Computed values

pristine (001) facet of monoclinic-phase HfO$_2$, ordered monolayer of the thiol C12H26S (R-SH → RS* + H*, R = dodecyl, H* on a surface anion)
functional: BEEF-vdW on rev-vdW-DF2 geometries
remark: this kind of calculation missed its lab check; at one density or more, includes a rearrangement of the surface
more stable of the coverages 2.53 and 3.79 by energy per molecule: 2.53 molecules/nm²

clean W(110) single-crystal surface, ordered monolayer of the sulfonic acid C8H18O3S (R-SO3H → RSO3* + ½ H2, R = octyl)
functional: BEEF-vdW on rev-vdW-DF2 geometries
remark: this kind of calculation missed its lab check
most stable coverage by energy per molecule (among 3.54, 4.04 and 4.72): 4.04 molecules/nm²